DFT results

compound  space group  functional  result
hexagonal InTa7O19  P-6c2, No. 188  r2SCAN  In 5s PDOS per atom integrated over occupied states 0.6; indium 5s band centre (filled states only, valence band top at zero) -4.58 eV; In 5p PDOS per atom integrated over occupied states 0.6; indium 5p band centre (filled states only, valence band top at zero) -3.18 eV; Ta 5d PDOS per atom integrated over occupied states 2.2; tantalum 5d band centre (filled states only, valence band top at zero) -3.84 eV
Y6Au2Se3S  C2/m  r2SCAN  Im ε_inter at ħω = 3 eV 4.6; Im ε_inter at ħω = 5 eV 6.9
tetragonal Fr2KMnF6  I4/mmm, No. 139  HSE06  size of the largest magnetic moment inside any manganese atomic sphere 3.31 Bohr magnetons
orthorhombic SrMg5Si3  Cmcm, No. 63  r2SCAN  real part of the dielectric constant at a wavelength of 633 nm 24; imaginary dielectric function ε2(633 nm) 22
monoclinic ZnIn4Ga3  C2/m, No. 12  r2SCAN  Zn 3d PDOS per atom integrated over occupied states 10; zinc 3d band centre (filled states only, Fermi level at zero) -7.77 eV; In 5s PDOS per atom integrated over occupied states 1.3; indium 5s band centre (filled states only, Fermi level at zero) -4.56 eV; In 5p PDOS per atom integrated over occupied states 1.6; indium 5p band centre (filled states only, Fermi level at zero) -3.76 eV
Zr3Pd4P4  Immm  r2SCAN  mean atoms-in-molecules (AIM) basin volume for Zr 13.8 Å3; mean atoms-in-molecules (AIM) basin volume for Pd 16.2 Å3; mean atoms-in-molecules (AIM) basin volume for P 17.4 Å3
monoclinic MnFeSi2O6  C2/c, No. 15  HSE06  calculated electronic band gap 3.8 eV
monoclinic Cs2Au2P2S6  C2/m, No. 12  HSE06  calculated minimum direct energy gap 2.72 eV; calculated E_gap with SO coupling 2.66 eV; calculated direct band gap with SOC 2.66 eV